DFT results

According to r2SCAN, the monoclinic Fe<sub>2</sub>Pd<sub>5</sub> (010) surface (C2/c, monoclinic) has a surface energy of 1.58 J/m2.
According to r2SCAN, the hexagonal Na<sub>5</sub>Au<sub>10</sub>Ga<sub>16</sub> (0001) surface (P6<sub>3</sub>/m, hexagonal) has a surface energy of 0.79 J/m2.
At the r2SCAN level, the monoclinic Bi<sub>4</sub>O<sub>4</sub>Se<sub>3</sub> (110) surface (Cm, monoclinic) shows a surface energy of 0.42 J/m2.
According to r2SCAN, the (110) surface of HfVSi (P4/nmm) has a surface energy of 2.55 J/m2.